DFT results

crystal	symmetry	case	method	remark	ΔE_sub [eV]
monoclinic BiSbSe2Br2	P2_1/m, no. 11	arsenic substitutional on selenium (next to 3 Sb), 1-in-8 replacement	PBE+D3(BJ)	-	1.5
c-Si	-	substitutional arsenic atom, 1-in-32 replacement	SevenNet-l3i5 (machine-learned potential)	-	0.5
3C-SiC	F-43m, no. 216	phosphorus substitutional on silicon, 1-in-16 replacement	PET-OMat-S (machine-learned potential)	-	0.7
tetragonal ordered Ba0.5Sr0.5TiO3	P4mm, no. 99	nitrogen substitutional on oxygen (site 2 of 4), 1-in-24 replacement	SevenNet-0 (machine-learned potential)	-	4.6
ScSbSe2Te	R3m	I substituting for Se (6-fold site), 1 in 14	PBE+D3(BJ)	-	1.0
trigonal ordered W0.5Mo0.5Al5	P312, no. 149	zinc substitutional on aluminum (site 2 of 5), 1-in-30 replacement	GGA-PBE	-	0.6
MgHgIn4S8	F-43m	Au substituting for Hg, 1 in 4	SevenNet-0+D3(BJ) (machine-learned potential)	-	0.4
trigonal ordered MoS0.5Se1.5	P3m1, no. 156	iron substitutional on molybdenum (next to 6 Se), 1-in-8 replacement	PET-OMat-S+D3(BJ) (machine-learned potential)	-	1.9
Mo4Se5Te3	P3m1	Bi substituting for Te (site 2 of 3), 1 in 9	PBE+D3(BJ)	-	1.1
hexagonal ZrWAlC	P-6m2, no. 187	tantalum substitutional on zirconium, 1-in-8 replacement	LAK	doubtful: it includes the strain energy of another functional's geometry	0.2
rhombohedral ZnSiAs2	R3m, no. 160	antimony substitutional on zinc, 1-in-7 replacement	r²SCAN	doubtful: it includes the strain energy of another functional's geometry	2.3
AlB2-type ZrB2	P6/mmm, no. 191	carbon substitutional on boron, 1-in-16 replacement	optB88-vdW	doubtful: it includes the strain energy of another functional's geometry	1.8